Simulation summary

At the HSE06 ΔSCF on r2SCAN+rVV10 geometries level, a surface Hf atom (bonded to 4 F and O, and to 2 O of the adsorbate; 0.3 Å above the adsorbate-free surface's top heavy atom) beside intact adsorbed Si(OEt)4 on fluorinated m-HfO$_2$($\bar{1}$11) slab with 18.3 F atoms per nm² of surface (coverage 0.76 per nm²) (remark: its lab check passed, but had no case like this; the surface is metastable, as it has a lower form; its calibration, in a metal, may not carry over; a bond of the surface opens; less sure for a transition metal in a compound) shows an E$_B$(Hf 4f7/2) (adsorbate-free surface E$_{vac}$ = 0, calibrated to one experimental line) of 24.78 eV.